## monoclinic ZrMg$_2$O$_4$ (C2/m, #12)
DFT-r2SCAN results
LTC in the direction of easiest heat flow at 300 K from the phonon Boltzmann equation at the r2SCAN level: 16.76 W/m-K

## orthorhombic TiY$_2$O$_5$ (Pnma, #62)
r2SCANh results
computed smallest direct band-gap energy E$_g$,dir: 5.01 eV
computed electronic band gap E$_g$ with SOC included: 4.86 eV
D$_{calc}$: 4.76 g/cm³
energy relative to competing phases: -21 meV per atom

## tetragonal HgReTi$_2$ (P4/mmm, #123)
the bands' velocities (r2SCAN, with PBEsol's spin-orbit correction) results
Drude plasma frequency calculated with r2SCAN: 3.69 eV

## Bi4MgS7 (Cm)
r2SCAN+rVV10 results
D$_{calc}$: 6.11 g/cm³
energy relative to competing phases: 18 meV per atom
E$_{coh}$: 3.44 eV atom⁻¹